Calculated properties

Calculations on a copper-site vacancy complexed with a nitrogen interstitial in monoclinic CuAl (C2/m, #12) (Cu(4i) vacancy, first neighbor Al at 2.49 Å, β = 125°) with LAK + defect scattering theory (remark: not checked against measurements) yield an isotropic average of the dilute-limit defect resistivity per at.% of 22.9 μΩ cm per at.%.

Calculations on an additional atom of boron in cubic CoSi2 (Fm-3m, #225) (on a Co site, having kicked out the Co atom) with RPBE + defect scattering theory (remark: not checked against measurements; less reliable, as a host atom has left its site; probably only metastable against splitting into two defects) yield a dilute-limit defect resistivity per at.% of 17.8 μΩ cm per at.%.

Calculations on a zirconium-site vacancy complexed with an oxygen interstitial in orthorhombic ZrSi2 (Cmcm, #63) with PBEsol + defect scattering theory (remark: not checked against measurements; another form has nearly the same energy) yield an isotropic average of the dilute-limit defect resistivity per at.% of 72.9 μΩ cm per at.%.

Calculations on P on Si's site near Si on Ti's site in TiSi (Pnma) with PBEsol + defect scattering theory (remark: not checked against measurements; only the initial slope, as a whole at.% may add far less) yield an isotropic average of the dilute-limit defect resistivity per at.% of 67.2 μΩ cm per at.%.